Cleavage through a sheet of W on Mo sites in the (100) plane of Mo (space group Im-3m) (2.52 W per nm² or 1 per 4 primitive cells of the plane, neutral cell, cut between atomic planes 1.58 Å apart) was studied in PBEsol on rescaled r2SCAN geometries (remark: not checked against measurements; may be of another magnetic state), where its change in rigid work of separation per W atom relative to the pure crystal equals 0.45 eV, its σ$_{max}$ of the rigid traction–separation curve (estimated at the r²SCAN peak position) equals 43.4 GPa and its peak traction change Δσ$_{max}$/σ$_{max}$,0 relative to the pure crystal (estimated at the r²SCAN peak opening) equals 2.8 %.